Crystal	Symmetry	Theory	Result
Sc4Mg3Cu	P4/mmm	r2SCAN	ρλ figure of merit along the worst transport axis 28.3 ×10⁻¹⁶ Ω m²
LaRhZn	Pnma	r2SCAN	ρλ figure of merit along the worst transport axis 36.8 ×10⁻¹⁶ Ω m²
AgOs2F12	P-1	r²SCAN+rVV10	ρλ figure of merit along the worst transport axis 402 ×10⁻¹⁶ Ω m²; degree of transport spin polarisation 100 %
BaCu₂P₂	I4/mmm	r2SCAN	ρλ figure of merit along the worst transport axis 67.8 ×10⁻¹⁶ Ω m²
Pd₂AuAl₂	P4/mbm	r2SCAN	ρλ figure of merit along the worst transport axis 17.6 ×10⁻¹⁶ Ω m²
ScMg₄Pt₁₅	P4/mmm	r2SCAN	ρλ figure of merit along the worst transport axis 13.3 ×10⁻¹⁶ Ω m²
SrLa₃Rh	P6₃/mmc	r2SCAN	ρλ figure of merit along the worst transport axis 38.9 ×10⁻¹⁶ Ω m²; degree of transport spin polarisation -27 %
Nd₂Zn₆Ge₃	P6̄2m	r2SCAN	ρλ figure of merit along the worst transport axis 80.8 ×10⁻¹⁶ Ω m²